DFT results

- Rh₂Si [Pnma], (102) surface plane, outer planes as cut: Si/Si2/Si/Rh at depths of 0.0/0.2/0.4/0.6 Å, axes: 5.5 × 3.9 × 7.4 Å: rev-vdW-DF2 (remark: not checked against measurements) surface energy per unit area (at mid-range chemical potentials) 2.21 J/m^2, surface energy per unit area (Si-poor limit) 2.51 J/m^2, surface energy per unit area (Si-rich limit) 1.92 J/m^2
- trimethylsiloxy-functionalized α-cristobalite SiO₂(101) (2.4 OSiMe3 and 2.4 OH per nm²) with adsorbed WCl₆, intact molecule, surface coverage 0.61 nm^-2: ωB97M-V//r2SCAN+rVV10 (remark: not checked against measurements; one of several forms of this termination) binding energy to the surface (negative if bound) -0.54 eV
- gas-phase dissociative ionization e⁻ + GaMeI → GaMe + I⁺ + 2 e⁻: ωB97M-V//ωB97X-D3(BJ) (remark: not checked against measurements) thermodynamic threshold energy at 0 K 11.91 eV
- N_O in amorphous In-Ga-Zn-O (In:Ga:Zn = 5:1:6), O site with Zn–O bonds of 1.99 and 2.12 Å and In–O bonds of 2.05 and 2.31 Å before substitution: r²SCAN (remark: a learned potential made the glass; not checked against measurements, and a related check on crystals missed; one site in one model; in a larger cell the conduction band may take its electrons) (1−/1+) thermodynamic transition level above the valence band edge 0.72 eV
- capacitor stack at 0 V (film: wurtzite GaN (0001), both electrodes: Mo-terminated MoN (0001)), 8 cation planes thick, NiAs-type MoN strained to fit the film, single domain: r2SCAN+rVV10 (remark: not checked against measurements; an interface reacted; carriers spilled into the film in r2SCAN+rVV10, so barriers and fields reflect a pinned band edge, not the interface) polarisation along the film normal at mid-thickness as a proportion of its bulk value 101 %
- bare Co(0001) slab, reaction Ru(tmm)(CO)3 → C7H5O3Ru* + H* (by C-H scission; Ru(tmm)(CO)3 = tricarbonyl(trimethylenemethane)ruthenium) at a full inhibitor layer of aniline (bound by aniline → C6H6N* + ½ H2; 2.0 per nm²), less one molecule per cell,, 1.47 nm² surface unit cell: optB88-vdW//r2SCAN+rVV10 (remark: not checked against measurements; other bonds change too; the inhibitors move aside, over an unknown barrier; the top may be a constrained point on the way into the layer) apparent activation energy relative to the separated reactants -0.05 eV, inhibitor-induced shift in transition-state energy (inhibited minus uninhibited surface, each at its best site) 1.91 eV
- fcc Cu(111) / 4 atomic planes of W2N (fcc metal with ordered N in half of its octahedral holes)(001) / fcc Cu(111) junction, stack listed bottom to top, 10:3:10 surface unit cells, maximum strain 1.4%, twist between close-packed rows of successive crystals 14° then 14°, leads twinned: r²SCAN (remark: an idealized interface) lower copper net Bader charge per unit area -1.2 e/nm², net sheet charge density of the W₂N (Bader partitioning) 2.5 e/nm², electrons lost per unit area by the upper Cu (Bader analysis, negative if gained) -1.2 e/nm²
- A-lanthanum(III) oxide, La vacancy defect, net spin moment: 0 μB for charge -1, 1 μB for charge -2, metastable defect configuration for charge -2: HISS (remark: a lower electronic state was found; one charge is never the lowest (negative U); one vibration describes it poorly; such values missed their lab check) S (q = -1, from the q = -2 geometry) 51, ħΩ (charge -1, -1/-2 configuration coordinate) 65 meV, S (q = -2, from the q = -1 geometry) 140, ħΩ (charge -2, -1/-2 configuration coordinate) 23 meV